When W2CoAl3 [R-3m] (-3% biaxial strain in the (0001) plane) is calculated with BLYP, the near-Fermi-level density of states (DOS, window half-width ≈ 0.2 eV) is 0.300 states/eV per atom.

We ran LAK on TiRu2Si [Fm-3m] (+1% uniaxial strain along [110]) and found that its volume is 13.7 Å3/atom.

When LaBiFe2O6 (lanthanum bismuth iron oxide) [Pmn2_1] is calculated with DFT (r2SCAN), the ρ_calc is 7.566 g cm⁻³, the mean nearest-neighbor separation is 2.089 Å, the a-axis length is 7.860 Å, the cell length b is 5.646 Å, the c lattice constant is 5.495 Å and the mean distance d_avg of the 6 nearest atoms from the Fe site is 2.034 Å.

Experiment gives InSb (F-43m) a Knoop hardness of 2.16 GPa (25 g load, orientation-dependent), a longitudinal speed of sound of 3.66 km/s (298 K), a transverse speed of sound of 1.91 km/s (293 K) and a Debye temperature of 200 K (zincblende, from elastic constants). We ran DFT (PBEsol) on zinc-blende indium antimonide [F-43m] and found that its Vickers hardness (empirical model) is 3.208 GPa, its isotropic aggregate VP is 3.553 km s⁻¹, its aggregate shear-wave velocity VS is 1.926 km s⁻¹ and its ΘD (elastic) is 196.9 K.